{"formula": "Pb4CaBa", "sg": "Pnma", "case": "+4.5% (010) biaxial strain", "xc": "hybrid DFT (HSE06)", "calculated band gap [eV]": 0.00}
{"formula": "ZnO", "sg": "R3m", "case": "-2% (10-10) biaxial strain", "xc": "hybrid DFT (HSE06)", "calculated band gap [eV]": 2.41, "experimental value": "unstrained ZnO (phase not stated): band gap = 3.2 eV (probably optical gap)"}
{"formula": "Pd12Re", "sg": "Im-3", "xc": "hybrid DFT (HSE06)", "calculated band gap [eV]": 0.00}
{"formula": "CrP2Se6", "sg": "R3", "case": "-3% (0001) biaxial strain", "xc": "hybrid DFT (HSE06)", "calculated band gap [eV]": 0.00}
{"formula": "CsRbBrI", "sg": "P4/mmm", "case": "-1% uniaxial strain along [100]", "xc": "B3PW91", "calculated band gap [eV]": 5.43}
{"formula": "Y2Si2O7", "sg": "Fd-3m", "case": "+1% strain applied along the [110] axis", "xc": "HSE12s", "calculated band gap [eV]": 7.01}
{"formula": "CuNa2F4", "sg": "P2_1/c", "xc": "hybrid DFT (HSE06)", "calculated band gap [eV]": 4.87}
{"formula": "HgKH3", "sg": "Pm-3m", "xc": "HSE12s", "calculated band gap [eV]": 0.00}
{"formula": "HfY2O5", "sg": "Cmcm", "case": "+1.2% (001) biaxial strain", "xc": "PBE0@PBE", "calculated band gap [eV]": 6.53}
{"formula": "Zr3Ge2SiN8", "sg": "R3m", "xc": "DFT-PBEsol", "calculated band gap [eV]": 0.00}
{"formula": "HgPdCs2Br6", "sg": "I4/mmm", "case": "-3% strain applied along the [100] axis", "xc": "GW (G0W0@PBEsol)", "calculated band gap [eV]": 2.21}
{"formula": "α-B", "case": "-1.6% strain applied along the [11-20] axis", "xc": "hybrid DFT (HSE06)", "calculated band gap [eV]": 1.89, "experimental value": "unstrained B (β (rhombohedral), R-3m): band gap = 1.6 eV"}